Calculated properties

Q: What does r²SCAN+rVV10 give for a short-circuited CoSi$_2$(001)/HfO$_2$(001)/CoSi$_2$(001) capacitor with a ferroelectric Pca2_1 film and Co-terminated electrodes (8 cation planes thick, fluorite-type CoSi2 strained to fit the film, abrupt single-domain model, polarization counted from cubic fluorite, polarized from bottom to top, with one O moved from the film's outermost layer into the electrode at the bottom interface, one per 52 Å², neutral cell) (remark: not checked against measurements; the electrode is strained by up to 5.6%)?
A: The excess Bader electron count due to the defect, summed over the bottom electrode's own atoms is -0.95, the defect-induced change in total Bader electron population of the top electrode's host atoms is 0.25, the q$_{Bader}$ of the moved O is -1.54 e and the z-depth of the moved O relative to the electrode's first metal plane (positive into the electrode) is 1.13 Å.